Simulation summary

According to r²SCAN, NbSn₂ intermetallic [Fddd] has a 1D u_rms(Nb) at 298 K of 0.066 Å and a 1D u_rms(Sn) at 298 K of 0.106 Å.